DFT results

Calculations on In₅N₂PAs₂ [R3m] with DFT (r2SCAN) yield an E_f of -0.06 eV atom⁻¹. With DFT-LDA, we obtain for Zn₃Sb₆Se₂S [Cm] an E_f of -0.21 eV atom⁻¹.